[scalar-relativistic r2SCAN] two-atom system of uncharged Ar and Pt in free space, most stable electronic state found, plus sign indicates excess positive charge on the Pt side: dipole moment at R = 0.3 Å = 4.35 D, dipole moment at R = 0.35 Å = 4.14 D, dipole moment at R = 0.4 Å = 3.94 D, dipole moment at R = 0.45 Å = 3.28 D, dipole moment at R = 0.5 Å = 2.19 D, dipole moment at R = 0.6 Å = 1.19 D
[transition-state theory on optB88-vdW//r2SCAN+rVV10] amorphous SiO2 with 4.1 OH per nm², tetrakis(dimethylamido)hafnium adsorbed on a full inhibitor layer of tris(dimethylamino)(methyl)silane (bound by SiMe(NMe2)3 + H* → SiC5H15N2* + C2H7N; 1.4 per nm²), 1.45 nm² cell (remark: not checked against measurements; one patch of a glass that a learned potential made; the slab has a lower form; with estimated vibrations): Arrhenius activation energy for molecular desorption (250 °C) = 1.12 eV, log10(k_des/s⁻¹) for molecular desorption at 150 °C = 5.8, log10(k_des/s⁻¹) for molecular desorption at 250 °C = 8.3, log10(k_des/s⁻¹) for molecular desorption at 350 °C = 10.0
[HSE06 on r2SCAN geometries] non-crystalline InGaZnO4, In atom (bonded to 4 O and 1 H; to 5 O without the defect; 1.97 Å from the defect) at an O vacancy holding one H (charge -1; as H on metal; the missing O was bonded to 1 In and 2 Zn; nearest metals Zn at 1.9 Å, In at 2.2 Å, Zn at 2.4 Å, Ga at 3.0 Å and Zn at 3.5 Å) (remark: such values missed their lab check, which had only other elements; a learned potential made the glass; metals trap two of the electrons, and in HSE06 such forms are almost never as stable as charge +1): nuclear quadrupole interaction constant C_Q(¹¹⁵In) = -173 MHz
[HSE06 hybrid DFT] corundum (alumina), palladium in an interstitial position (remark: a lower state may be missing; less sure for a partly filled d or f shell; the host's gap may be too narrow; this method missed its lab check): E(2+/+) - E_VBM = 3.44 eV, E_CBM - E(2+/+) = 4.67 eV, E(+/0) - E_VBM = 4.18 eV, E_CBM - E(+/0) = 3.93 eV, E(0/2−) - E_VBM = 6.93 eV, E_CBM - E(0/2−) = 1.18 eV
[HISS] monoclinic HfO2 in P21/c, Hg on Hf's site, net spin 1 μB at charge -3 and 0 μB at charge -4, in a metastable form at charge -4 (remark: one charge is never the lowest (negative U); one vibration describes it poorly; the host also self-traps holes; such values missed their lab check): emission linewidth at 0 K for hole capture by the -4 charge state = 0.45 eV
[r2SCAN-D4//ωB97X-D3(BJ)] gaseous CoOI2, name: diiodooxocobalt (remark: not checked against measurements; the double hybrid and the other functionals disagree; a ground state's spin is unsure; an electronic state is unsure): vertical ionization potential = 8.79 eV
[DFT (PBEsol)] diamond C(111):H surface (one H per top-layer C), band of the bend of CH bonded to three C (2 modes per cell) at the reacting site before the step C-H* + HfCl4 → C-HfCl3* + HCl, in-plane cell area of 0.9 nm² (remark: not checked against measurements): IR intensity per cell from the dynamic dipole normal to the surface = 0.0 km/mol
[HSE06 hybrid DFT] 4H-SiC in P63mc, B on C's site next to B on C's site, 4H polytype, charge +1, spin 1/2, on the quasi-cubic site of C and the quasi-cubic site of C, about C1 symmetry, nucleus: Si with 2 C at 1.83 to 1.84 Å and 2 B at 1.97 to 1.98 Å, 1.98 Å from the atom with the most spin (remark: probably depends on the cell's size; the isotropic part lacks core polarization): eigenvalue of A(²⁹Si) closest to zero = 8.32 MHz, ²⁹Si A-tensor principal component of second-largest magnitude = 12.5 MHz, ²⁹Si A-tensor eigenvalue of greatest magnitude = 20.2 MHz
[HSE06+rVV10 on r2SCAN+rVV10 geometries] one V atom on free-standing pristine monolayer 1T-HfS2 (remark: not checked against measurements; the saddle is unconfirmed; an electronic state is unsure; assumes that the spin changes freely): penetration barrier through the sheet from the landing site = 3.01 eV
[r2SCAN+rVV10] threefold-coordinated Si atom (O_3≡Si•) near the interface of SiO2 on Si(001) (model 2), 2.6 Å into the amorphous SiO2 from interface 1, total charge 0, reaction: Si-H + H2O → Si-OH + H2 (remark: one path at one site in one model; the products have a lower arrangement; not checked against measurements): final-state energy minus the summed energies of the separate neutral passivated site and gas-phase H2O molecule = -1.26 eV
[rev-vdW-DF2] SiCl(CH3)3 on Ir(111) (remark: this method missed its lab check): ΔE_ads (negative for stable adsorption) = -0.63 eV, formation energy relative to CH4(g), SiH4(g), HCl(g) and H2(g) = -0.97 eV
[r2SCAN meta-GGA] beryllium-doped InP (F-43m) with a dopant concentration of 3.1×10²⁰ atoms/cm³ (1.56% of the indium replaced), neutral dopant repeated periodically, cell clamped at the dopant-free r2SCAN+rVV10 lattice, SO coupling ignored (remark: not checked against measurements): scattering potential of the dopant for valence band holes (product of cell volume and r.m.s. matrix element, wave vector change 0.46 Å⁻¹, 0.16 eV from the band edge) = 16 eV Å³
[PW6B95-D3(BJ)//ωB97X-D3(BJ)] bimolecular oxidative-addition reaction between PtCl2(CO)(g) and H2(g) producing PtH2Cl2(CO)(g) (remark: the same calculation in ωB97M-V missed its lab check on activation energies): singlet TS enthalpy at 298 K with respect to the isolated reactants (step 2 of 2) = 4.0 kJ mol⁻¹
[DFT (PBEsol)] dimerized Si(100) slab (2×1 reconstruction, one terminal H per dimer atom), band of the symmetric Mo-Cl stretch of Cl bonded to Mo (mixed with the motion of the slab's own bonds; one mode per cell) at the reacting site after the step Si-H* + MoCl5 → Si-MoCl4* + HCl, in-plane cell area of 1.2 nm² (remark: the product may have lower forms): mean length of the bonds involved in the stretch = 2.239 Å
[DD-RSH-CAM] MgO (magnesium oxide) in Fm-3m, cubic, carbon dopant on an oxygen site: zero-phonon line (ZPL) for electron capture at q = +1 = 4.65 eV, Franck–Condon shift for electron capture at charge +1 = 1.39 eV, mean phonon energy ħω for electron capture at q = +1 = 71 meV, lower-bound Huang-Rhys factor for capture of an electron by the defect with charge +1 = 19.7, classical barrier height E_b for radiationless electron capture at defect charge +1 = 1.90 eV, PL band maximum ħω_max for radiative capture of a CBM electron in charge state +1 = 3.26 eV
[scalar-relativistic r2SCAN] two-atom system of uncharged S and Ge in free space, lowest potential curve found, separated-atom asymptote set to zero (remark: not checked against measurements): potential energy of interaction with the atoms 0.5 Å apart = 1011.3 eV, potential energy of interaction with the atoms 0.6 Å apart = 559.4 eV, potential energy of interaction with the atoms 0.7 Å apart = 316.7 eV, potential energy of interaction with the atoms 0.8 Å apart = 190.5 eV, potential energy of interaction with the atoms 0.9 Å apart = 120.3 eV, potential energy of interaction with the atoms 1 Å apart = 77.78 eV